* thermal ALD of Cu on Cu(111) from Cu(hfac)(vtms), then H2O2, doses: 10 Pa for 2 s then 100 Pa for 10 s, with 5 s purges, hfac: hexafluoroacetylacetonate, vtms: vinyltrimethylsilane, SiC5H12: a mean-field microkinetic model on rev-vdW-DF2 (worse than guessing on published processes) (remark: this model missed its lab check; a ligand's loss in the gas isn't simulated, so a lack of growth or a window may be false; the model has no sink for the precursor's carbon, so any that stays limits growth; saturation is unsure, as dense layers rebuild the surface; no growth of Cu, with solid C favoured; that may be false, as this functional puts deposition too far uphill) net Cu growth per cycle (100 °C) 0.00 atoms/nm²